Computed values

PuIF (space group P4/nmm, no. 129)
functional: r2SCAN+rVV10
per-atom electron population of the occupied Pu(6d) states: 1.1
plutonium 6d band centre (filled states only, Fermi level at zero): -6.01 eV
per-atom electron population of the occupied Pu(5f) states: 5.9
plutonium 5f band centre (filled states only, Fermi level at zero): -0.45 eV
per-atom electron population of the occupied I(5p) states: 5.1
iodine 5p band centre (filled states only, Fermi level at zero): -5.17 eV

KFe2Mo2O10H3 (space group C2/m, no. 12)
functional: r2SCAN+U
per-atom electron population of the occupied K(3p) states: 6.0
occupied K 3p band centre relative to the VBM: -12.59 eV
per-atom electron population of the occupied Fe(3d) states: 6.1
occupied Fe 3d band centre relative to the VBM: -3.30 eV
per-atom electron population of the occupied Mo(4d) states: 3.4
occupied Mo 4d band centre relative to the VBM: -5.68 eV